When a cobalt interstitial defect in m-hafnium(IV) oxide (charge +3, spin 1, about Ci symmetry, nucleus: Hf with 7 O at 2.02 to 2.22 Å and 1 Co at 2.59 Å, 2.59 Å from the atom with the most spin, mean of 2 alike) is calculated with HSE (remark: hardly checked against measurements for such a metal; the isotropic part lacks core polarization), the ¹⁷⁷Hf HFC principal value A<sub>ii</sub> (lowest in magnitude) is -0.75 MHz, the ¹⁷⁷Hf principal hyperfine coupling constant (middle by magnitude) is -1.50 MHz and the hafnium-177 hyperfine interaction tensor eigenvalue farthest from zero is -1.91 MHz. When the zirconium vacancy in ordered Hf<sub>0.5</sub>Zr<sub>0.5</sub>O<sub>2</sub> [Pc] (polar orthorhombic phase, Hf and Zr in alternate (001) planes, charge -1, spin 1/2, about C1 symmetry, nucleus: Hf with 7 O at 2.02 to 2.24 Å, 4.57 Å from the atom with the most spin) is calculated with HSE (remark: the state is in doubt; the isotropic part lacks core polarization), the ¹⁷⁷Hf HFC principal value A<sub>ii</sub> (lowest in magnitude) is 0.61 MHz, the ¹⁷⁷Hf principal hyperfine coupling constant (middle by magnitude) is 0.63 MHz and the hafnium-177 hyperfine interaction tensor eigenvalue farthest from zero is 2.09 MHz. When a fluorine-on-oxygen substitution in hafnon (hafnium(IV) silicate) (charge 0, spin 1/2, about Cs symmetry, nucleus: Hf with 8 O at 2.11 to 2.26 Å, 4.82 Å from the atom with the most spin) is calculated with HSE (remark: this charge is never the stable one; the isotropic part lacks core polarization), the ¹⁷⁷Hf HFC principal value A<sub>ii</sub> (lowest in magnitude) is 16.8 MHz, the ¹⁷⁷Hf principal hyperfine coupling constant (middle by magnitude) is 17.0 MHz and the hafnium-177 hyperfine interaction tensor eigenvalue farthest from zero is 20.6 MHz.